Simulation summary

With RPBE ΔSCF on r²SCAN+rVV10 geometries, we obtain for a surface Mo atom (bonded to 10 Mo, and to Cl of the adsorbate; 0.1 Å above the adsorbate-free surface's top heavy atom; one of 3 alike) beside intact adsorbed SiCl4 on clean (110) surface of molybdenum (0.89 nm⁻² coverage) (remark: its lab check passed, but had no case like this; at best metastable, as a reacted form is lower) a Mo 3d5/2 BE (vs. E_F, one-point calibration to experiment) of 227.71 eV and a XPS chemical shift of Mo 3d5/2 from the substrate component of -0.18 eV.